First-principles data

1. Sn₃Si₄C₃ (P1, No. 1), B_C (site 3 of 3), 1 out of 9: r2SCAN average DOS within approximately ±0.4 eV of the Fermi level 0.115 states/eV per atom
2. Au₄In₃Sn₃ (P3m1, No. 156), Pt_Au (site 4 of 4), 25% Pt-doped: BEEF-vdW average DOS within approximately ±0.4 eV of the Fermi level 0.404 states/eV per atom
3. UV₂O₆ (P3̄1m, No. 162), Krᵢ (q = 0), calculated in a cell of 27 atoms: rVV10+U (remark: doubtful) average DOS within approximately ±0.4 eV of the Fermi level 0.394 states/eV per atom, spin polarisation of the electronic states near the Fermi level 84.31 %
4. Ti3TaC (C2/m), neutral C vacancy, 30-atom cell: HISS average DOS within approximately ±0.4 eV of the Fermi level 0.634 states/eV per atom
5. ZnNiGaO4 (Imma), Hg substituting for Zn, 1 in 4: r²SCAN+rVV10 average DOS within approximately ±0.4 eV of the Fermi level 0.181 states/eV per atom, spin polarisation of the electronic states near the Fermi level 99.24 %, net spin magnetic moment per cell 4 Bohr magnetons, maximum site-projected spin moment 1.185 Bohr magnetons
6. Au₇ZnIn₂Sb₂ (Fmmm, No. 69), Pt_Au (6-fold site), 1 out of 14: r2SCAN average DOS within approximately ±0.4 eV of the Fermi level 0.341 states/eV per atom
7. PtNi₂Sn₄ (R3̄m, No. 166), Pt_Sn (q = 0) (10-fold site), calculated in a cell of 28 atoms: r2SCAN average DOS within approximately ±0.4 eV of the Fermi level 0.408 states/eV per atom
8. Cr₃Ge (Pm3̄n, No. 223), Cu_Ge, 1 out of 8: OFR2 average DOS within approximately ±0.4 eV of the Fermi level 0.741 states/eV per atom